DFT results

| compound | space group | case | theory | result |
|---|---|---|---|---|
| SrSb2Sc2O7 | R32 | - | r2SCAN+D3(BJ) | E$_f$ -2.63 eV per atom |
| In4PAs2Sb | I-4 | - | r2SCAN+rVV10 | E$_f$ -0.30 eV per atom |
| francium tin chloride Fr$_2$SnCl$_4$ | I4/mmm | - | HISS | Debye temperature from elastic constants 127.5 K |
| strontium silver telluride SrAg$_2$Te$_2$ | P$\bar{3}$m1 | - | MS1 | V/N 29.1 Å^3/atom |
| Li$_3$Ti$_3$Ir$_3$Sn$_2$Si | Imm2 | - | r2SCAN+D3(BJ)-ATM | static relative permittivity 29.5 |
| chalcopyrite CuAlSe$_2$ | - | +1.5% uniaxial strain along [110] | LC-ωPBE | lowest optical-branch frequency at the BZ center (negative for an imaginary mode) 67.29 cm-1 |
| HfSn$_2$GeO$_8$ | Immm | - | HSE06+BSE | refractive index at 589 nm including excitonic effects 2.054 |
| Cs$_2$SiGeH$_6$ | Pm | - | DFT-PBEsol | static relative permittivity 6.9 |